DFT results

## Ba3Ca3AsP5 (space group R3)
hybrid DFT (HSE06) results
shear modulus (Hill average): 27.87 GPa
Young's modulus (Hill average): 69.46 GPa
energy of mixing from BaCaAs2 and BaCaP2 in the P-6m2 structure: 3.770 meV/atom
Poisson's ratio (Hill average): 0.246
longitudinal speed of sound in a polycrystal: 4.801 km/s
transverse speed of sound in a polycrystal: 2.787 km/s

## CoNi2InSb(11-20) (space group P-6m2, No. 187), 4.1 Å film
r²SCAN+rVV10 results
surface energy: 1.40 J/m2

## KHSe3(1 0 0) (space group P-1, No. 2), 12.6 Å film
HISS results
remark: doubtful: it includes the strain energy of another functional's geometry
surface energy: 0.10 J/m2

## Ta5Nb4Pt, film, in (110) orientation,, about 9 Å thick ({110} on the underlying cubic axes)
DFT (PBEsol) results
lattice constant a: 4.645 Å
lattice constant b: 16.06 Å
mean distance to the nearest neighbour: 2.728 Å
height between the outermost atoms: 6.960 Å

## double perovskite Ba2MgMoO6, substitutional Sb impurity at the Mg site (Sb_Mg), 1 in 4
DFT (r2SCAN) results
lattice constant a: 8.122 Å
mean distance from the doped site to its 6 nearest neighbours: 1.981 Å
change in volume per atom: 1.014 %

## La4Ag2O (space group I4/mmm, No. 139), neutral H in an interstitial position (H_i), 35-atom cell
DFT (PBEsol) results
density of states within about 0.4 eV of the Fermi level: 0.853 states/eV per atom

## MgCd3STe3 (space group P3m1), (11-20) surface, 4.5 Å film
hybrid DFT (HSE06) results
electron affinity: 2.94 eV

## Rb2NbBr4I2 (space group I4/mmm, No. 139)
DFT (r2SCAN) results
remark: doubtful: a missing or small moment may come from starting with too little spin, or none
density of states within about 0.4 eV of the Fermi level: 0.767 states/eV per atom

## Ba3Au3In6SiGe2 (space group Fmm2, No. 42)
PET-OMat-S (machine-learned potential) results
shear modulus (Hill average): 23.85 GPa
Young's modulus (Hill average): 61.51 GPa
highest zone-centre vibration of the computed cell: 261.9 cm⁻¹
energy of mixing from BaAuIn2Ge and BaAuIn2Si in the I4mm structure: 0.488 meV/atom
Poisson's ratio (Hill average): 0.289
longitudinal speed of sound in a polycrystal: 3.212 km/s

## Mg2TeO5 (space group C2/c, No. 15)
DFT (r2SCAN) results
energy of formation: -2.12 eV/atom

## Zr2IrP(0 0 1) (space group P2_1/m, No. 11), 7.1 Å film
hybrid DFT (HSE06) results
work function: 2.42 eV

## Ti5Ta3N4 (space group P4mm, No. 99)
DFT (PBEsol) results
density of states within about 0.4 eV of the Fermi level: 0.734 states/eV per atom

## InSe2 (space group C2/m, No. 12), two-dimensional (2D) nanosheet, 3 layers
HSE06+D3 results
cleavage energy: 0.26 J/m2

## La8Sb2SeS5 (space group Fmmm, No. 69)
DFT (PBEsol) results
volume: 27.2 Å³/atom

## SrMgPdAg (space group R3m, No. 160), substitutional Cu impurity at the Pd site (Cu_Pd), 1 in 8
DFT (r2SCAN) results
density of states within about 0.4 eV of the Fermi level: 0.381 states/eV per atom

## BaAuSn3(1 0 0) (space group I4mm, No. 107), 10.0 Å film
DFT (r2SCAN) results
work function: 3.75 eV

## LaIrO4 (space group P2_1/c, No. 14), substitutional Co impurity at the Ir site (Co_Ir), 1 in 4
DFT (r2SCAN) results
remark: doubtful: the cells may be in different spin or electronic states, so their differences needn't come from the stated change
substitution energy: -0.71 eV

## Cs2OsCl6 (caesium hexachloroosmate) (space group Fm-3m, No. 225)
DFT (PBEsol) results
volume: 29.0 Å³/atom

## ordered MoS1.5Te0.5 (space group Pmc2_1, No. 26)
DFT-LDA results
remark: doubtful
mean electron mass: 0.62 m_e

## NbWMoS6 (space group P3m1, No. 156)
mBEEF results
density of states within about 0.4 eV of the Fermi level: 0.252 states/eV per atom

## Ta2W2MoRu5 (space group P2/m)
DFT (r2SCAN) results
density of states within about 0.4 eV of the Fermi level: 0.607 states/eV per atom

## Hf2ZrCo4Si4 (space group Immm, No. 71)
OFR2 results
density of states within about 0.4 eV of the Fermi level: 0.661 states/eV per atom

## SrCu2O3 (space group P2/m, No. 10)
MACE-MPA-0 (machine-learned potential) results
volume: 13.7 Å³/atom

## La3Au3Sb4 (space group I-43d), P substituting for Sb, 1 in 16
DFT (r2SCAN) results
substitution energy: 0.53 eV